First-principles data

Compound, Symmetry, Case, Theory, Calculated energy band gap [eV]
SrAuBi, "P6_3/mmc, No. 194", -, HSE06 hybrid DFT, 0.0
SrMgAg5, I-4m2, "+1% biaxial strain in the (001) plane, other dimensions held", HSE06 hybrid DFT, 0.0
Ti3Cr3CN5, P3m1, -, TASK, 0.0
Ni3Au, "P6_3/mmc, No. 194", -, HSE06 hybrid DFT, 0.0
RuBi2, "Pnnm, No. 58", -, r2SCAN meta-GGA, 0.0
Ca2Ag8BiSb, "P-4m2, No. 115", applied [100]–[001] shear of +4.5%, r2SCAN meta-GGA, 0.0
Hf6RuTeSe, P-6, -, GGA-PBEsol, 0.0
PbZn2S3, "P3m1, No. 156", -, HSE06 hybrid DFT, 1.6